Calculated properties

LAK on r²SCAN geometries gives an O atom (bonded to 1 In, 1 Ga and 1 Zn; 3.14 Å from the defect) at interstitial H (charge -1; as H on metal; nearest metals In at 1.9 Å, In at 2.0 Å, Zn at 3.3 Å, Zn at 3.3 Å and Ga at 3.3 Å) in amorphous InGaZnO4 (remark: such values missed their lab check; a learned potential made the glass; usually not the lowest form at this charge) a C_Q(¹⁷O) of 4.32 MHz.